a-InGaZnO (In:Ga:Zn = 2:1:1), O atom (bonded to 3 In; 3.22 Å from the defect) at an O vacancy (charge +2; the missing O was bonded to 2 In and 1 Zn; nearest metals In at 2.5 Å, In at 2.5 Å, Zn at 2.6 Å, Ga at 2.7 Å and Ga at 3.4 Å) by r²SCAN (remark: such values missed their lab check; a learned potential made the glass) -> nuclear quadrupole coupling constant C_Q of ¹⁷O 5.56 MHz, EFG asymmetry parameter η 0.83
gas-phase dissociative ionization e⁻ + SiH3(SiMe3) → SiH2(SiMe3) + H⁺ + 2 e⁻ by ωB97M-V//ωB97X-D3(BJ) (remark: not checked against measurements) -> 0 K thermochemical limit for the reaction 17.22 eV
a-InGaZnO (In:Ga:Zn = 5:1:6), O atom (bonded to 2 In and 2 Zn; to 1 In and 2 Zn without the defect; 3.79 Å from the defect) at an O vacancy holding one H (charge +1; as H on metal; the missing O was bonded to 2 In and 2 Zn; nearest metals Zn at 2.0 Å, In at 2.3 Å, Zn at 2.4 Å, In at 2.5 Å and Zn at 2.9 Å) by HSE06 on r²SCAN geometries (remark: such values missed their lab check; a learned potential made the glass) -> nuclear quadrupole coupling constant C_Q of ¹⁷O 3.32 MHz
MoN (space group Pnma), interstitial Si by r²SCAN -> net Bader charge of silicon 2.19 e, μ(Si) 0.0 μ_B, relaxation volume 14.1 Å^3, minimum Si-N distance 1.78 angstrom
[Si(C2H4NO2)(OH)3](aq), trigonal bipyramidal, singlet, ligand bound by 1 amine N and 1 carboxyl O; ligand, in any protonation state: glycinate by B3LYP-D4/C-PCM with no outer waters -> Si–O(carboxyl) bond length 1.748 angstrom, Si–N(amine) bond length 2.018 angstrom, shortest silicon–hydroxide bond length 1.661 angstrom, longest Si–O(hydroxo) distance 1.697 angstrom
gaseous Ni(OMe)2, name: dimethoxonickel by binary-encounter-Bethe (BEB) theory on Hartree-Fock orbitals with an ωB97M-V threshold (remark: not checked against measurements; its ionization threshold is unsure; Hartree-Fock's electronic state may differ from DFT's) -> total EI cross section (10 eV) 0.0253 Å², total EI cross section (12 eV) 0.237 Å², total EI cross section (15 eV) 1.10 Å², total EI cross section (20 eV) 3.10 Å², total EI cross section (30 eV) 6.55 Å², total EI cross section (50 eV) 9.89 Å²
third transition state in the aqueous cleavage of the Si-H bond of SiF3-H by water, 3 further explicit waters, in pure water, associative path; at this point: Si-H breaks and 2 H transfers by ωB97M-V/SMD//B3LYP-D4 -> Wiberg index of the scissile Si–H bond to the leaving group 0.33, net atomic charge of the silicon centre from intrinsic atomic orbitals 1.97 e, leaving-hydrogen IAO charge -0.25 e
NiAl (space group Pm-3m), free-standing 1.42 nm thick (110) film, 7 atomic layers, 300 K, current along [001] by PBEsol on rescaled r²SCAN geometries (remark: not checked against measurements) -> ballistic conductance per unit width at E − EF = -0.2 eV 17.1 G₀/nm, ballistic conductance per unit width at E − EF = -0.1 eV 17.3 G₀/nm, ballistic conductance per unit width at E − EF = +0.1 eV 17.5 G₀/nm, ballistic conductance per unit width at E − EF = +0.2 eV 17.3 G₀/nm
bare Cu(111), benzotriazole adsorbed, 0.88 nm² cell by transition-state theory on optB88-vdW//r²SCAN+rVV10 (remark: not checked against measurements) -> Arrhenius activation energy for molecular desorption (250 °C) 0.77 eV, log10 k_des (k_des in s⁻¹) for desorption of the intact molecule at 150 °C 8.2, log10 k_des (k_des in s⁻¹) for desorption of the intact molecule at 250 °C 10.0, log10 k_des (k_des in s⁻¹) for desorption of the intact molecule at 350 °C 11.1, log10 k_des (k_des in s⁻¹) for desorption of the intact molecule at 450 °C 12.0
amorphous SiO2 between TiN(001) electrodes with 1.7 more O per nm², O atom (bonded to 2 Si at 1.62 to 1.71 Å with an angle of 96°; 2.5 Å from the defect's centre; 3.8 Å into the amorphous SiO2 from the electrode's outer plane) at interstitial H (2.0 Å into the amorphous SiO2 from the electrode's outer plane) in a stack by LAK ΔSCF on r²SCAN geometries (remark: atoms' shifts narrowly missed their lab check; one small model of the interface; the oxide's binding energies are probably too high) -> oxygen 1s photoelectron binding energy Eb below the Fermi level, calibrated to one experimental reference line 531.59 eV
the gas-phase dissociative ionization e⁻ + MoO(OMe) → Mo(OMe) + O⁺ + 2 e⁻ by PBE0-D3(BJ)//ωB97X-D3(BJ) (remark: not checked against measurements) -> 0 K thermochemical limit for the reaction 20.33 eV
WGe2 (space group Pnma), r2SCAN structure, axes b < a < c by GGA-PBEsol -> ballistic conductance per unit area across the (111) plane 0.136 ×10¹⁵ S/m²
interstitial Mo inside the layer in free-standing monolayer MoS2 (2H) under 4% biaxial tension by r²SCAN+rVV10 (remark: not checked against measurements) -> binding energy of the free neutral atom to the sheet (positive if bound) 3.26 eV
β-Si3N4(0001) substrate with reactive-site densities of 6.0 NH2/nm² and 6.0 NH/nm², reaction N-Hf(C5H5)(NMe2)2* + NH3 + NH3 → N-Hf(C5H5)(NH2)(NMe2)* + HNMe2 + NH3 (co-reactant's ligand exchange; following N-H* + HfCp(NMe2)3 → N-Hf(C5H5)(NMe2)2* + HNMe2; the grafted Hf is bonded to one NH of the surface), 1.50 nm² supercell by HSE06-D3(BJ)//r²SCAN+rVV10 (remark: r2SCAN+rVV10 missed its lab check on barriers) -> activation barrier relative to the adsorbed state 0.98 eV, relative energy of the transition state (zero = separated reactants) 0.21 eV, Ea,rev (from adsorbed products) 0.50 eV
SrTiO3 (perovskite, 8 f.u. cell, 1 La in place of Sr, 1 Sc in place of Ti), one quasi-random cell, stress-free, space group R3, pseudocubic axes a ≤ b ≤ c by GGA-PBEsol (remark: not checked against measurements; omits the quantum motion that keeps real SrTiO3 non-polar; includes local shifts around the defects) -> average polar shift of Ti in the a direction 0.062 angstrom, average polar displacement of Ti along b 0.062 angstrom, polar displacement parallel to c averaged over titanium sites 0.062 angstrom
gas-phase reaction Al(CH3CH(CH3)O)(C2H5)2 → Al(C2H5)2 + CH3CH(CH3)O by ωB97M-V//PBE0-D3(BJ) (remark: not checked against measurements) -> ΔH_rxn at 298 K 495.7 kJ mol⁻¹
Hf/o-Hf0.5Zr0.5O2/Hf stack in short circuit ((001)-oriented Pca2_1 film, (0001)-oriented metal), thickness: 8 cation planes, alloy: ordered, electrodes: hcp Hf strained to the film, model: abrupt single-domain, P reference: cubic fluorite by LDA on r²SCAN+rVV10 geometries (remark: not checked against measurements; the electrode is strained by up to 5.1%) -> out-of-plane electric field E_film (negative if opposed to the polarization P) 2.1 MV/cm
low-density a-InGaZnO4 (ρ = 4.75 g/cm³), O atom (bonded to 2 In and 1 Ga; 2.89 Å from the defect) at an O vacancy (charge +2; the missing O was bonded to 2 In and 1 Zn; nearest metals In at 2.5 Å, Zn at 2.6 Å, In at 2.7 Å, Ga at 3.3 Å and Ga at 3.6 Å) by r²SCAN (remark: not checked against measurements; a learned potential made the glass; the structure isn't a minimum in HSE06; includes a lasting rearrangement of the glass; without the cell's charged background, about 0.2 eV higher per unit of positive charge; with the core hole its sign may differ) -> O 1s binding energy shift in the initial-state approximation, relative to the O mean in the pristine film 0.51 eV, initial-state O 1s core-level binding energy shift relative to the same atom in the defect-free structure -0.10 eV
gas-phase reaction [InMeCl2]2 → 2 InMeCl2 by a collision-limit estimate on CCSD(T)//PBE0-D3(BJ) (remark: not checked against measurements) -> log10 of the upper-bound first-order rate constant (s⁻¹) in the high-pressure limit at 200 °C 3.7, log10 of the upper-bound first-order rate constant (s⁻¹) in the high-pressure limit at 300 °C 6.3, log10 of the upper-bound first-order rate constant (s⁻¹) in the high-pressure limit at 400 °C 8.1
gaseous As(OEt), name: ethoxoarsenic by B2GP-PLYP-D3(BJ)//ωB97X-D3(BJ) (remark: the singlet is spin-contaminated, so the true gap is probably about twice this) -> singlet–triplet electronic energy gap (ES − ET) 0.31 eV
L12 Ir3Zr, cell and coordinates from the r²SCAN meta-GGA by GGA-PBEsol -> Fermi velocity averaged over the Fermi surface 6.09 ×10⁵ m/s
bare Mo(110) substrate, ordered monolayer of the carboxylic acid C13H26O2 (R-COOH → RCOO* + ½ H2, R = dodecyl), surface density 4.77 molecules per nm², 1 in each cell by optB88-vdW on rev-vdW-DF2 geometries (remark: not checked against measurements; a carboxylate has bent over, and binds through its carbon too) -> ΔE_rxn per molecule (vs uncoated surface + gas, negative if favourable) -3.68 eV
gas-phase dissociation TaCl(OEt) → TaCl + OEt by CCSD(T)//ωB97X-D3(BJ) (remark: not checked against measurements; a ground state's spin is unsure; a structure keeps a stray imaginary mode) -> bond dissociation energy at 0 K 5.48 eV
[Sn(C2H8NO)(OH)(H2O)3]2+ (solvent: water), roughly square pyramidal, singlet, ligand bound by 1 alcohol OH, protonated at amine N and coordinated alcohol O; ligand, in any protonation state: ethanolamine by ωB97M-V/SMD//B3LYP-D4 with no outer waters -> highest occupied orbital eigenvalue εH -9.728 eV, ε_LUMO (orbital may be diffuse) 0.581 eV, implicit-solvent free energy of solvation -808.3 kJ mol⁻¹, dipole moment about the center of mass 7.15 D
Pca2₁ Hf0.5Zr0.5O2 with 6.25% Ge on the cation sites, biaxially strained (+1%) (001) film, one Hf15Zr15Ge2O64 special quasi-random supercell, monodomain state, direction 1 the long axis and direction 3 the polar axis, with P measured from fluorite by LDA (remark: not checked against measurements) -> piezoelectric modulus e33 -2.00 C/m², piezoelectric modulus e31 -2.33 C/m², piezoelectric modulus e32 -1.80 C/m², piezoelectric modulus e15 -0.44 C/m², piezoelectric modulus e24 0.79 C/m²
oxygen–tin neutral-atom pair in isolation, most stable electronic state found, E = 0 for the dissociated atoms by scalar-relativistic PBE0 (remark: not checked against measurements) -> pair potential V(r) at r = 0.2 Å 7491.9 eV, pair potential V(r) at r = 0.25 Å 4625.9 eV, pair potential V(r) at r = 0.3 Å 3031.2 eV, pair potential V(r) at r = 0.35 Å 2099.1 eV, pair potential V(r) at r = 0.4 Å 1513.8 eV, pair potential V(r) at r = 0.45 Å 1109.8 eV
chlorine–selenium neutral-atom pair in isolation, lowest-energy spin-unrestricted solution found by scalar-relativistic CCSD(T) (remark: unlike r2SCAN's) -> excess of α over β electrons at an interatomic distance of 0.8 Å 1
the gas-phase dissociation TiHF3⁻ → TiF3 + H⁻ by ωB97M-V//ωB97X-D3(BJ) (remark: not checked against measurements) -> dissociation energy at 0 K 3.24 eV
the gas-phase reaction Al(CH3CH2CH2CH2)(CH3)2 → Al(C2H4)(CH3)2 + C2H5 by a collision-limit estimate on r²SCAN-D4//PBE0-D3(BJ) with Lindemann falloff (remark: not checked against measurements) -> log₁₀ kub (s⁻¹), upper bound at T = 300 °C and p(N2) = 100 Pa -4.7
bare GaN(10-10), surface Ga atom (bonded to 3 N, and to N of the adsorbate; 0.1 Å above the adsorbate-free surface's top heavy atom) beside the adsorbed product of the step SiMe3(NMe2) → SiMe3* + NMe2*, coverage 1.01 per nm² by HSE06 ΔSCF on r²SCAN+rVV10 geometries (remark: its lab check passed, but had no case like this; the product may have lower forms) -> ΔBE(Ga 2p3/2) vs. the substrate peak 0.21 eV
single F-for-O substitution in an amorphous oxide with cation composition In:Ga:Zn = 4:1:1, fourfold oxygen site, In–O bonds of 2.05, 2.18, 2.26 and 2.46 Å before substitution, εF at the CBM, ½F2 and ½O2 as references by HISS (remark: a learned potential made the glass; not checked against measurements; one site in one model) -> E_form, charge state +1 -1.31 eV, E_form, charge state -1 0.74 eV
adsorbate-free Rh(111), F atom (bonded to 3 Rh of the surface; one of 2 alike) of reacted NF3 (split into N (on Rh) and 3 × F (on Rh)), areal coverage of 1.01 per square nanometer by RPBE ΔSCF on r²SCAN+rVV10 geometries (remark: its lab check passed, but had no case like this; other products may be lower) -> binding energy of the F 1s photoemission line (zero at the Fermi level, calibrated using one measured line) 682.67 eV